Calculated properties

Ti2S [P63/mmc] by optB88-vdW -> formation enthalpy -1.17 eV/atom
CHf3N3Zr [No. 25] by r2SCAN meta-GGA -> formation enthalpy -1.74 eV/atom
ZnHfO3 [R3c] by DFT-LDA -> formation enthalpy -3.15 eV/atom
MnPd5 [No. 65] by SevenNet-l3i5 (machine-learned potential) -> formation enthalpy -0.15 eV/atom
BaO6Ta2 [No. 55] by N12 -> formation enthalpy -2.98 eV/atom
AsHNaRb [No. 156] by DFT-LDA -> formation enthalpy -0.46 eV/atom
AgC2Rb [No. 123] by r2SCAN meta-GGA -> formation enthalpy 0.26 eV/atom
CaGa2Ru [No. 123] by DFT (PBEsol) -> formation enthalpy -0.38 eV/atom
GaSiSrZn2 [No. 107] by DFT-LDA (remark: doubtful: it includes the strain energy of another functional's geometry) -> formation enthalpy -0.38 eV/atom
SrCaO2 [R-3m] by LAK (remark: doubtful: it includes the strain energy of another functional's geometry) -> formation enthalpy -3.11 eV/atom
CuMo3RhTi3 [No. 146] by DFT-LDA (remark: doubtful: it includes the strain energy of another functional's geometry) -> formation enthalpy -0.20 eV/atom
Cs2HgSnTe4 [No. 121] by PET-OMAD-S (machine-learned potential) -> formation enthalpy -0.58 eV/atom
Cs2SeCl4Br2 [I4/mmm] by r2SCAN meta-GGA -> formation enthalpy -1.32 eV/atom
TiZn10Zr [No. 12] by DFT-LDA (remark: doubtful: it includes the strain energy of another functional's geometry) -> formation enthalpy -0.14 eV/atom
AgAlS2 [No. 15] by r2SCAN meta-GGA -> formation enthalpy -0.82 eV/atom
C4HfNbSi2 [No. 156] by r2SCAN+rVV10 -> formation enthalpy -0.11 eV/atom
quaternary Heusler CoMnNiSn by HSE06 hybrid DFT -> formation enthalpy -0.39 eV/atom
CoCu2O4Sr [No. 123] by r2SCAN meta-GGA (remark: doubtful) -> formation enthalpy -1.38 eV/atom
InS3Sb [No. 161] by r2SCAN meta-GGA -> formation enthalpy -0.50 eV/atom
AlCu2Ir [No. 216] by RPA@r2SCAN -> formation enthalpy -0.31 eV/atom
Al3CuNi2 [No. 74] by SevenNet-0 (machine-learned potential) -> formation enthalpy -0.42 eV/atom
Ni3CuAl4 [P4/mmm] by r2SCAN meta-GGA -> formation enthalpy -0.58 eV/atom
Ta2AsP [Pmc21] by PET-OMAD-S (machine-learned potential) -> formation enthalpy -0.70 eV/atom
MgK2ZnH4F2 [I4/mmm] by MS-PBEl -> formation enthalpy -1.04 eV/atom